the gas-phase reaction GaHI2 → GaI2 + H / PBE0-D3(BJ) / Ga-H bond length to the leaving ligand in the reactant: 1.539 Å / total Wiberg-Mayer bond order to the dissociating ligand: 0.89 / relaxed force constant of the bond that breaks: 241 N/m / net charge on the dissociating ligand in the undissociated reactant from Bader analysis: -0.31 e / electronic bond dissociation energy without fragment relaxation: 304 kJ mol⁻¹
the gas-phase reaction GaH3 → GaH2 + H / PBE0-D3(BJ) / Ga-H bond length to the leaving ligand in the reactant: 1.554 Å / total Wiberg-Mayer bond order to the dissociating ligand: 0.95 / relaxed force constant of the bond that breaks: 228 N/m / net charge on the dissociating ligand in the undissociated reactant from Bader analysis: -0.39 e / electronic bond dissociation energy without fragment relaxation: 341 kJ mol⁻¹